[DFT (r2SCAN)] tetragonal strontium magnesium molybdate, T/K = 300: phonon frequency below which 50% of the heat is carried = 155 cm⁻¹, phonon frequency below which 90% of the heat is carried = 393 cm⁻¹
[DFT (r2SCAN)] cubic AsIrSe [P213]: EFG tensor eigenvalue Vzz for Ir = -6.98 ×10²¹ V/m², EFG asymmetry (Ir) = 0.00, Ir NQCC (absolute value) = 138 MHz, highest ν_NQR(Ir) = 68.9 MHz
[DFT (r2SCAN)] CuAuSb3 [P-6c2], 197Au Mössbauer spectrum: gold quadrupole splitting Δ = -1.48 mm/s, EFG tensor eigenvalue Vzz for Au = -13.9 ×10²¹ V/m², EFG asymmetry (Au) = 0.00
[r2SCAN+rVV10 with HSE06 band edges] R-3m Bi2GeTe4(0001) on R-3 ZnTiO3(0001) (remark: this method missed its lab check): CBO (Bi2GeTe4 − ZnTiO3) = -3.03 eV
[r2SCAN+SOC] trigonal In4S9Sb2 [P-3c1] (remark: The undoped crystal's own electrons and holes change the coefficient by 10 μV/K or more up to 10¹⁸ per cm³ at 900 K, and the second set's often at heavier doping and lower temperature too. Those values hang on the gap, and on giving electrons and holes the same relaxation time. r2SCAN usually makes a gap too narrow. HSE06 gives these bands a gap of 1.43 eV): intrinsic σ/τ along the a axis at 600 K = 0.00033 ×10¹⁸ per Ω m s, intrinsic σ/τ along the a axis at 900 K = 0.019 ×10¹⁸ per Ω m s, intrinsic electrical conductivity in the c direction divided by the relaxation time at 600 K = 0.00057 ×10¹⁸ per Ω m s, intrinsic electrical conductivity in the c direction divided by the relaxation time at 900 K = 0.031 ×10¹⁸ per Ω m s
[DFT (r2SCAN)] Ca2Au2In [Immm]: Au NQCC (absolute value) = 331 MHz, highest ν_NQR(Au) = 169 MHz
[DFT (r2SCAN)] β-Ga2O3(100) covered by Fe2P: specific interfacial energy = 1.49 J/m2
[r2SCAN+rVV10] tetragonal C12H36Br2P4Tc [I-42m]: net magnetic moment μ = 0.02 μB per atom
[r2SCAN with HSE06 band edges] monoclinic CaO21P6Ta2 [C2/m], La substituting for Ca, in the growth environment that most promotes this defect (remark: further charges may be stable): formation energy in the 0 charge state with the Fermi level at the valence band maximum = 0.83 eV
[r2SCAN+SOC] tetragonal Au3Ge4La2Mn [P-4m2]: MAE per unit volume = -0.89 MJ/m³, magnetocrystalline anisotropy energy = -1.2 meV per magnetic atom
[DFT (r2SCAN)] orthorhombic AuCuMgRh [Pmmm]: EFG tensor eigenvalue Vzz for Au = 23.7 ×10²¹ V/m², EFG asymmetry (Au) = 0.27
[DFT (r2SCAN)] orthorhombic CaIrMg2 [Pnma], 193Ir Mössbauer spectrum: iridium quadrupole splitting Δ = 1.64 mm/s, EFG tensor eigenvalue Vzz for Ir = 10.4 ×10²¹ V/m², EFG asymmetry (Ir) = 0.33
[BLYP] hexagonal zirconium trichloride (ZrCl3) [P63/mcm] (remark: it relaxed far from the starting structure): spin magnetic moment of Zr = 0.00 μ_B
[r2SCAN shifted to the HSE06 gap] orthorhombic HgO8OsY2 [Cmmm]: absorption coefficient at 589 nm from direct transitions = 21 per μm
[hybrid DFT (HSE06)] BaSrScO4 [I4mm]: calculated electronic band gap = 0.25 eV
[DFT (r2SCAN)] tetragonal Ga3Ir4TaY2 [P-4m2]: EFG tensor eigenvalue Vzz for Ta = 2.12 ×10²¹ V/m², Ta NQCC (absolute value) = 163 MHz, highest ν_NQR(Ta) = 34.9 MHz
[DFT (r2SCAN)] orthorhombic AgAuZn5 [Imma]: EFG asymmetry (Ag) = 0.46, EFG tensor eigenvalue Vzz for Au = 5.96 ×10²¹ V/m², EFG asymmetry (Au) = 0.64, Au NQCC (absolute value) = 78.9 MHz, highest ν_NQR(Au) = 42.0 MHz
[r2SCAN+rVV10 with HSE06 band edges] R-3 ZnGeO3(0001) on Fd-3m C(111): VBO (ZnGeO3 − C) = -0.39 eV, CBO (ZnGeO3 − C) = -1.25 eV
[r2SCAN with HSE06 band edges] tetragonal Hf3O8Si [I-42m], N substituting for O, Wyckoff 8i, x = 0.2, y = 0.2, z = 0.42, growth conditions giving the defect its lowest formation energy: formation energy in the 0 charge state with the Fermi level at the valence band maximum = 2.43 eV
[r2SCAN+SOC] hexagonal Ge3Mn2Sc3 [P63/mcm]: MAE per unit volume = -0.16 MJ/m³, magnetocrystalline anisotropy energy = -0.070 meV per magnetic atom
[HSE06+SOC] KC3O3 [Fddd], holes: thermoelectric power (TEP) at 600 K with doping of 1e+18 per cubic centimetre = 733 μV K⁻¹, thermoelectric power (TEP) at 600 K with doping of 1e+19 per cubic centimetre = 535 μV K⁻¹, thermoelectric power (TEP) at 600 K with doping of 1e+20 per cubic centimetre = 336 μV K⁻¹, thermoelectric power (TEP) at 600 K with doping of 1e+21 per cubic centimetre = 134 μV K⁻¹
[DFT (r2SCAN)] orthorhombic IrPd2V [Amm2]: EFG tensor eigenvalue Vzz for Ir = 9.03 ×10²¹ V/m², EFG asymmetry (Ir) = 0.35, Ir NQCC (absolute value) = 178 MHz, highest ν_NQR(Ir) = 90.9 MHz
[DFT (r2SCAN)] Sm2MgIrO6 [P21/c]: EFG tensor eigenvalue Vzz for Ir = -29.5 ×10²¹ V/m², EFG asymmetry (Ir) = 0.23
[r2SCAN+rVV10 and r2SCAN] rhombohedral silver triflate (AgCSO3F3) [R-3]: Fröhlich coupling constant α for electrons = 5.05, Eb (electron polaron) = 175 meV
[r2SCAN with HSE06 band edges] Pb2ZrTiO6 [R3m], Ta on Pb's site, site 3a at 0 0 0, in the growth that favours it most (remark: further charges may be stable): formation energy in the +2 charge state with the Fermi level at the valence band maximum = -0.23 eV
[r2SCAN+SOC] hexagonal Co3IrSc2 [P63/mmc]: MAE per unit volume = -0.53 MJ/m³, magnetocrystalline anisotropy energy = -0.095 meV per magnetic atom
[r2SCAN+rVV10] polar orthorhombic hafnia-type ZrO2(110)/Zn(0001) interface (remark: this method failed a lab check: a work of adhesion's change between two substrates): angle of contact = 81 °
[r2SCAN+SOC] triclinic FMnP [P-1]: Mn orbital magnetic moment (spin quantization axis along [1 0.44 −0.34]) = 0.004 μ_B, Mn orbital magnetic moment (spin quantization axis along [−0.92 1 −0.33]) = 0.003 μ_B
[DFT (r2SCAN)] monoclinic AuBi3Ni [C2/m]: EFG tensor eigenvalue Vzz for Au = -11.9 ×10²¹ V/m², EFG asymmetry (Au) = 0.38
[DFT (r2SCAN)] orthorhombic AlAuGaTi [Pmmm], 197Au Mössbauer spectrum: gold quadrupole splitting Δ = 2.17 mm/s, EFG tensor eigenvalue Vzz for Au = 19.9 ×10²¹ V/m², EFG asymmetry (Au) = 0.42
[r2SCAN with HSE06 band edges] trigonal Ga3O14SbSi2Sr3 [P321], Mn substituting for Ga, in the growth environment that most promotes this defect (remark: further charges may be stable): formation energy in the 0 charge state with the Fermi level at the valence band maximum = 0.31 eV
[HSE06+SOC] SrCdGe [Pnma], holes: thermoelectric power (TEP) at 600 K with doping of 1e+20 per cubic centimetre = -6 μV K⁻¹